DFT results

At the transition-state theory on optB88-vdW//r2SCAN+rVV10 level, the reaction [C4H9S]* + MoO2Cl2 → Cl* + [C4H9S]MoO2Cl at a full inhibitor layer of butanethiol (bound by BuSH → C4H9S* + H*; 4.4 per nm²), less one molecule per cell, on bare Pnma-NiSi(010) (b < a, c) (1.13 nm² periodic slab, gas held at 10 Pa) (remark: not checked against measurements; other bonds change too; the reference layer relaxed to a lower form; the slab has a lower form; with estimated vibrations) shows a log10(net TOF / s⁻¹) at 250 °C, without competing reactions of 2.1, a log10(net TOF / s⁻¹) at 400 °C, without competing reactions of 2.4 and a log10(net TOF / s⁻¹) at 550 °C, without competing reactions of 2.0.
At the transition-state theory on ωB97M-V//r2SCAN+rVV10 level, the reaction O-H* + RuCp2 → O-Ru(C5H5)* + CpH (RuCp2 = bis(cyclopentadienyl)ruthenium) on α-cristobalite SiO2(101) with 4.9 Q³ silanols per nm² (1.63 nm² periodic slab, gas held at 10 Pa) (remark: r2SCAN+rVV10 missed its lab check on sticking probabilities; the product can fall back, so it assumes a further step that takes 1 s) shows a log10(net TOF / s⁻¹) at 150 °C, without competing reactions of -21.1, a log10(net TOF / s⁻¹) at 250 °C, without competing reactions of -16.1, a log10(net TOF / s⁻¹) at 350 °C, without competing reactions of -12.7 and a log10(net TOF / s⁻¹) at 450 °C, without competing reactions of -10.3.
At the transition-state theory on r2SCAN+rVV10 level, the reaction MoCl5 → MoCl4* + Cl* at a full inhibitor layer of imidazole (bound by imidazole → C3H3N2* + ½ H2; 6.1 per nm²) on clean tungsten (110) surface (1.48 nm² periodic slab, gas held at 10 Pa) (remark: not checked against measurements; each molecule is taken to wait as the bound ion; other bonds change too; the adsorbed precursor is ionized, so this holds only at about one per cell; the inhibitors move aside, over an unknown barrier; the product can fall back, so it assumes a further step that takes 1 s; with estimated vibrations) shows a log10(net TOF / s⁻¹) at 250 °C, without competing reactions of -7.1, a log10(net TOF / s⁻¹) at 400 °C, without competing reactions of -5.7 and a log10(net TOF / s⁻¹) at 550 °C, without competing reactions of -4.8.
According to transition-state theory on optB88-vdW//r2SCAN+rVV10, the reaction O-H* + MoF6 → O-MoF5* + HF (with that O pulled off the surface) on hydroxyl-covered (-111) face of monoclinic-phase HfO2 with 2.3 singly coordinated and 2.3 bridging OH species per nm² (1.31 nm² periodic slab, gas held at 10 Pa) (remark: r2SCAN+rVV10 missed its lab check on sticking probabilities; a lower path may exist; includes a rearrangement of the surface; the adsorbed and transition states count from slightly different forms of the surface; the adsorbed molecule has a nearly broken bond; with estimated vibrations) has a log10(net TOF / s⁻¹) at 150 °C, without competing reactions of 4.2, a log10(net TOF / s⁻¹) at 250 °C, without competing reactions of 4.2, a log10(net TOF / s⁻¹) at 350 °C, without competing reactions of 4.2 and a log10(net TOF / s⁻¹) at 450 °C, without competing reactions of 4.1.
At the transition-state theory on rev-vdW-DF2//r2SCAN+rVV10 level, the reaction butanal → butanal* (bound by its C and its O, with one of the surface's OH pulled off it and onto the C) on Cu2O(100) model of the Cu native oxide, with 5.6 bridging OH sites per nm² (1.43 nm² periodic slab, gas held at 10 Pa) (remark: this method missed its lab check on sticking probabilities; the product can fall back, so it assumes a further step that takes 1 s) shows a log10(net TOF / s⁻¹) at 150 °C, without competing reactions of -7.3, a log10(net TOF / s⁻¹) at 250 °C, without competing reactions of -8.7, a log10(net TOF / s⁻¹) at 350 °C, without competing reactions of -9.6 and a log10(net TOF / s⁻¹) at 450 °C, without competing reactions of -10.3.
At the transition-state theory on HSE06-D3(BJ)//r2SCAN+rVV10 level, the reaction N-H* + Hf(NMe2)4 → N-Hf(NMe2)3* + HNMe2 (Hf(NMe2)4 = tetrakis(dimethylamido)hafnium) on β-Si3N4(0001) with 6.0 Si-H/nm² and 6.0 NH/nm² (1.50 nm² periodic slab, gas held at 10 Pa) (remark: r2SCAN+rVV10 missed its lab check on sticking probabilities) shows a log10(net TOF / s⁻¹) at 150 °C, without competing reactions of -8.2, a log10(net TOF / s⁻¹) at 250 °C, without competing reactions of -8.0, a log10(net TOF / s⁻¹) at 350 °C, without competing reactions of -7.8 and a log10(net TOF / s⁻¹) at 450 °C, without competing reactions of -7.7.
At the transition-state theory on rev-vdW-DF2//r2SCAN+rVV10 level, the reaction C4H9S* + H2 → BuSH + H* at a full inhibitor layer of butanethiol (bound by BuSH + OH* → C4H9S* + H2O; 3.8 per nm²) on Ru(0001) surface covered by disordered RuO2 with 3.8 OH/nm² (Ru native-oxide model) (1.57 nm² periodic slab, gas held at 10 Pa) (remark: r2SCAN+rVV10 missed its lab check on layers' densities and losses; a structure isn't fully relaxed; its electronic state is in doubt; one patch of a glass that a learned potential made; other bonds change too; the loss may only thin the layer) shows a log10(net TOF / s⁻¹) at 150 °C, without competing reactions of -12.3, a log10(net TOF / s⁻¹) at 250 °C, without competing reactions of -8.3, a log10(net TOF / s⁻¹) at 350 °C, without competing reactions of -5.7 and a log10(net TOF / s⁻¹) at 450 °C, without competing reactions of -3.9.
According to transition-state theory on rev-vdW-DF2//r2SCAN+rVV10, the reaction O-[C6H11]* + HfCl4 → O-HfCl3* + [C6H11]Cl at a full inhibitor layer of 3-hexyne (bound by hexyne + H* → C6H11*; 2.7 per nm²), less one molecule per cell, on amorphous WO3 surface bearing 4.1 OH groups per square nanometer, a model of the native oxide on W metal (1.46 nm² periodic slab, gas held at 10 Pa) (remark: not checked against measurements; from a constrained structure, not a true saddle; its electronic state is in doubt; one patch of a glass that a learned potential made; other bonds change too; with estimated vibrations) has a log10(net TOF / s⁻¹) at 150 °C, without competing reactions of -23.0, a log10(net TOF / s⁻¹) at 250 °C, without competing reactions of -18.5 and a log10(net TOF / s⁻¹) at 350 °C, without competing reactions of -15.3.
At the transition-state theory on r2SCAN+rVV10 level, the reaction [C2H5O]* + Ru(chd)(CO)3 → [C2H5O]Ru(chd)(CO)2* + CO (Ru(chd)(CO)3 = tricarbonyl(1,3-cyclohexadiene)ruthenium) at a full inhibitor layer of ethanol (bound by EtOH → C2H5O* + ½ H2; 6.7 per nm²), less one molecule per cell, on clean TiN(100) surface (1.78 nm² periodic slab, gas held at 10 Pa) (remark: not checked against measurements; from a constrained structure, not a true saddle; the final products' energy is unknown; with estimated vibrations) shows a log10(net TOF / s⁻¹) at 150 °C, without competing reactions of -37.8, a log10(net TOF / s⁻¹) at 250 °C, without competing reactions of -31.1 and a log10(net TOF / s⁻¹) at 350 °C, without competing reactions of -26.6.
According to transition-state theory on rev-vdW-DF2//r2SCAN+rVV10, the reaction Ru(tmm)(CO)3 → C7H5O3Ru* + H* (by C-H scission; Ru(tmm)(CO)3 = tricarbonyl(trimethylenemethane)ruthenium) at a full inhibitor layer of pyridine (bound by pyridine → C5H4N* + ½ H2; 4.2 per nm²), less one molecule per cell, on bare Pt(111) (1.67 nm² cell, gas at 10 Pa) (remark: not checked against measurements; from a constrained structure, not a true saddle; the inhibitors move aside, over an unknown barrier; the rate leaves out the wait in a deeper state, so may be far too fast; the top may be a constrained point on the way into the layer; with estimated vibrations) has a log10(net TOF / s⁻¹) at 150 °C, without competing reactions of -9.7, a log10(net TOF / s⁻¹) at 250 °C, without competing reactions of -8.1 and a log10(net TOF / s⁻¹) at 350 °C, without competing reactions of -7.0.
At the transition-state theory on ωB97M-V//r2SCAN+rVV10 level, the reaction HfCl4 → HfCl3* + Cl* at a full inhibitor layer of aniline (bound by aniline + OH* → C6H6N* + H2O; 3.3 per nm²) on hydroxylated hexagonal La2O3(0001), with 10.0 OH per nm² (1.20 nm² cell, gas at 10 Pa) (remark: not checked against measurements; a surface atom is drawn up, over an unknown barrier; from a constrained structure, not a true saddle; other bonds change too; the product can fall back, so it assumes a further step that takes 1 s; the slab has a lower form; the surface has many forms, and lower ones may exist; the top may be a constrained point on the way into the layer; with estimated vibrations) shows a log10(net TOF / s⁻¹) at 150 °C, without competing reactions of -2.7, a log10(net TOF / s⁻¹) at 250 °C, without competing reactions of -3.2 and a log10(net TOF / s⁻¹) at 350 °C, without competing reactions of -4.8.
According to transition-state theory on r2SCAN+rVV10, the reaction AlCl3 → AlCl* + Cl* + Cl* at a full inhibitor layer of aniline (bound by aniline → C6H6N* + ½ H2; 2.6 per nm²), less one molecule per cell, on clean molybdenum (110) surface (1.54 nm² periodic slab, gas held at 10 Pa) (remark: not checked against measurements; the product can fall back, so it assumes a further step that takes 1 s; with estimated vibrations) has a log10(net TOF / s⁻¹) at 150 °C, without competing reactions of -2.0, a log10(net TOF / s⁻¹) at 250 °C, without competing reactions of -1.7 and a log10(net TOF / s⁻¹) at 350 °C, without competing reactions of -1.4.
At the transition-state theory on rev-vdW-DF2//r2SCAN+rVV10 level, the reaction RuO4 → RuO4* (between the inhibitors) at a full inhibitor layer of butanoic acid (bound by nPrCOOH → C4H7O2* + ½ H2; 6.3 per nm²), less one molecule per cell, on clean ruthenium (0001) surface (1.57 nm² periodic slab, gas held at 10 Pa) (remark: not checked against measurements; from a constrained structure, not a true saddle; its electronic state is in doubt; the adsorbed precursor is ionized, so this holds only at about one per cell; the inhibitors move aside, over an unknown barrier; the top may be a constrained point on the way into the layer; with estimated vibrations) shows a log10(net TOF / s⁻¹) at 150 °C, without competing reactions of -1.1, a log10(net TOF / s⁻¹) at 250 °C, without competing reactions of -0.8 and a log10(net TOF / s⁻¹) at 350 °C, without competing reactions of -0.6.
According to transition-state theory on HSE06-D3(BJ)//r2SCAN+rVV10, the reaction Mo(cht)(CO)2* + H2 → Mo(cht)(CO)(H2)* + CO on a-Ta2O5 (4.7 OH nm⁻²) bearing Mo(cht)(CO)2* from Mo(cht)(CO)3 → Mo(cht)(CO)2* + CO (1.27 nm² periodic slab, gas held at 10 Pa) (remark: not checked against measurements; one patch of a glass that a learned potential made; the ligand could probably leave far faster unaided; the slab has a lower form; with estimated vibrations) has a log10(net TOF / s⁻¹) at 150 °C, without competing reactions of -14.2, a log10(net TOF / s⁻¹) at 250 °C, without competing reactions of -10.2, a log10(net TOF / s⁻¹) at 350 °C, without competing reactions of -7.6 and a log10(net TOF / s⁻¹) at 450 °C, without competing reactions of -5.6.
At the transition-state theory on HSE06-D3(BJ)//r2SCAN+rVV10 level, the reaction O-H* + Ru(EtCp)2 → O-Ru(EtCp)* + EtCpH (Ru(EtCp)2 = bis(ethylcyclopentadienyl)ruthenium) on GaN(0001) with 0.75 ML OH + 0.25 ML H2O on the surface Ga atoms (1.05 nm² periodic slab, gas held at 10 Pa) (remark: r2SCAN+rVV10 missed its lab check on sticking probabilities; a lower path may exist; the polar slab has an unscreened field; the slab has a lower form) shows a log10(net TOF / s⁻¹) at 150 °C, without competing reactions of -24.0, a log10(net TOF / s⁻¹) at 250 °C, without competing reactions of -19.7, a log10(net TOF / s⁻¹) at 350 °C, without competing reactions of -16.7 and a log10(net TOF / s⁻¹) at 450 °C, without competing reactions of -14.6.
At the transition-state theory on HSE06-D3(BJ)//r2SCAN+rVV10 level, the reaction Ru(EtCp)2 → C14H17Ru* + H* (by C-H scission; Ru(EtCp)2 = bis(ethylcyclopentadienyl)ruthenium) at a full inhibitor layer of bis(dimethylamino)dimethylsilane (bound by SiMe2(NMe2)2 + H* → SiC4H12N* + C2H7N; 2.0 per nm²), less one molecule per cell, on amorphous MoO3 with 4.1 OH/nm² (model of the native oxide on Mo) (1.46 nm² periodic slab, gas held at 10 Pa) (remark: not checked against measurements; from a constrained structure, not a true saddle; one patch of a glass that a learned potential made; the adsorbed precursor is ionized, so this holds only at about one per cell; the product can fall back, so it assumes a further step that takes 1 s; with estimated vibrations) shows a log10(net TOF / s⁻¹) at 150 °C, without competing reactions of -3.9, a log10(net TOF / s⁻¹) at 250 °C, without competing reactions of -5.8 and a log10(net TOF / s⁻¹) at 350 °C, without competing reactions of -7.1.
According to transition-state theory on HSE06-D3(BJ)//r2SCAN+rVV10, the reaction O-[C3H9Si]* + Hf(NMe2)4 → O-Hf(NMe2)3* + [C3H9Si]NMe2 (Hf(NMe2)4 = tetrakis(dimethylamido)hafnium) at a full inhibitor layer of (dimethylamino)trimethylsilane (bound by SiMe3(NMe2) + H* → SiC3H9* + C2H7N; 2.8 per nm²), less one molecule per cell, on hydroxylated wurtzite ZnO(0001), with 5.6 bridging OH per nm² (1.44 nm² cell, gas at 10 Pa) (remark: not checked against measurements; an unconfirmed saddle; the polar slab has an unscreened field; with estimated vibrations) has a log10(net TOF / s⁻¹) at 150 °C, without competing reactions of -5.9, a log10(net TOF / s⁻¹) at 250 °C, without competing reactions of -5.2 and a log10(net TOF / s⁻¹) at 350 °C, without competing reactions of -5.6.
At the transition-state theory on rev-vdW-DF2//r2SCAN+rVV10 level, the reaction C2H5S2* → C2H4S + SH* at a full inhibitor layer of 1,2-ethanedithiol (bound by ethanedithiol → C2H5S2* + ½ H2; 6.1 per nm²) on clean copper (111) surface (simulation cell cross-section 1.48 nm²) (remark: r2SCAN+rVV10 missed its lab check on layers' densities and losses; its electronic state is in doubt; with estimated vibrations) shows a log10(net TOF / s⁻¹) at 150 °C, without competing reactions of -7.8, a log10(net TOF / s⁻¹) at 250 °C, without competing reactions of -3.8, a log10(net TOF / s⁻¹) at 350 °C, without competing reactions of -1.1 and a log10(net TOF / s⁻¹) at 450 °C, without competing reactions of 0.9.
At the transition-state theory on optB88-vdW//r2SCAN+rVV10 level, the reaction O-H* + Hf(NMe2)4 → O-Hf(NMe2)3* + HNMe2 (Hf(NMe2)4 = tetrakis(dimethylamido)hafnium) at a full inhibitor layer of 3-hexyne (bound by hexyne + H* → C6H11*; 2.8 per nm²) on wurtzite CoO(0001) with 5.7 bridging OH per nm² (a model of cobalt's native oxide) (1.40 nm² cell, gas at 10 Pa) (remark: not checked against measurements; from a constrained structure, not a true saddle; the final products' energy is unknown; this method nearly closes the oxide's gap; with estimated vibrations) shows a log10(net TOF / s⁻¹) at 150 °C, without competing reactions of -45.4, a log10(net TOF / s⁻¹) at 250 °C, without competing reactions of -37.7 and a log10(net TOF / s⁻¹) at 350 °C, without competing reactions of -32.5.
At the transition-state theory on rev-vdW-DF2//r2SCAN+rVV10 level, the reaction Si-H* + SiH3Cl → Si-SiH3* + HCl on hydrogen-passivated Si0.5Ge0.5(100)-(2×1) surface with a single H on every dimer atom (1.22 nm² periodic slab, gas held at 10 Pa) (remark: this method missed its lab check on sticking probabilities; one random arrangement of the alloy; with estimated vibrations) shows a log10(net TOF / s⁻¹) at 150 °C, without competing reactions of -15.7, a log10(net TOF / s⁻¹) at 250 °C, without competing reactions of -12.4, a log10(net TOF / s⁻¹) at 350 °C, without competing reactions of -10.1 and a log10(net TOF / s⁻¹) at 450 °C, without competing reactions of -8.4.
According to transition-state theory on HSE06-D3(BJ)//r2SCAN+rVV10, the reaction O-H* + SiMe2Cl2 → O-SiMe2Cl* + HCl (SiMe2Cl2 = dichlorodimethylsilane) on amorphous Al2O3 with 7.2×10¹⁴ OH/cm² (1.11 nm² periodic slab, gas held at 10 Pa) (remark: r2SCAN+rVV10 missed its lab check on sticking probabilities; a lower path may exist; an adduct forms first, over the path's highest saddle; one patch of a glass that a learned potential made; the adsorbed product is no minimum; the slab has a lower form) has a log10(net TOF / s⁻¹) at 150 °C, without competing reactions of 1.7, a log10(net TOF / s⁻¹) at 250 °C, without competing reactions of 1.2, a log10(net TOF / s⁻¹) at 350 °C, without competing reactions of 0.8 and a log10(net TOF / s⁻¹) at 450 °C, without competing reactions of 0.6.
According to transition-state theory on optB88-vdW//r2SCAN+rVV10, the reaction Si-H* + MoO2Cl2 → Si-(MoO2Cl2·H)* on NH2/H-terminated Si(100)-(2×1) (one of each per dimer, all NH2 on the same side of the dimer row) (1.18 nm² periodic slab, gas held at 10 Pa) (remark: r2SCAN+rVV10 missed its lab check on sticking probabilities; an approximate top, which may be no true saddle; the product can fall back, so it assumes a further step that takes 1 s) has a log10(net TOF / s⁻¹) at 150 °C, without competing reactions of -0.2, a log10(net TOF / s⁻¹) at 250 °C, without competing reactions of -3.0, a log10(net TOF / s⁻¹) at 350 °C, without competing reactions of -4.9 and a log10(net TOF / s⁻¹) at 450 °C, without competing reactions of -6.3.
At the transition-state theory on r2SCAN+rVV10 level, the reaction Hf(NEtMe)4 → Hf(NEtMe)3* + NEtMe* (Hf(NEtMe)4 = tetrakis(ethylmethylamido)hafnium) on clean TiC(100) surface (1.21 nm² periodic slab, gas held at 10 Pa) (remark: this method missed its lab check on sticking probabilities; a higher saddle may lie on the way; crowded by its periodic images; the product can fall back, so it assumes a further step that takes 1 s) shows a log10(net TOF / s⁻¹) at 150 °C, without competing reactions of -1.4, a log10(net TOF / s⁻¹) at 250 °C, without competing reactions of -0.6, a log10(net TOF / s⁻¹) at 350 °C, without competing reactions of -1.9 and a log10(net TOF / s⁻¹) at 450 °C, without competing reactions of -4.1.
According to transition-state theory on rev-vdW-DF2//r2SCAN+rVV10, the reaction N-H* + Ru(dmbd)(CO)3 → N-Ru(CO)3(dmbd·H)* (Ru(dmbd)(CO)3 = tricarbonyl(2,3-dimethylbutadiene)ruthenium) on amorphous Si2N2O slab bearing NH2 (1.7 nm⁻²), OH (3.4 nm⁻²) and NH (3.4 nm⁻²) (1.18 nm² periodic slab, gas held at 10 Pa) (remark: this method missed its lab check on sticking probabilities; a lower path may exist; its edge-sharing tetrahedra may be unusually reactive; one patch of a glass that a learned potential made; the product can fall back, so it assumes a further step that takes 1 s; the slab has a lower form; with estimated vibrations) has a log10(net TOF / s⁻¹) at 150 °C, without competing reactions of -23.9, a log10(net TOF / s⁻¹) at 250 °C, without competing reactions of -22.1, a log10(net TOF / s⁻¹) at 350 °C, without competing reactions of -20.9 and a log10(net TOF / s⁻¹) at 450 °C, without competing reactions of -20.0.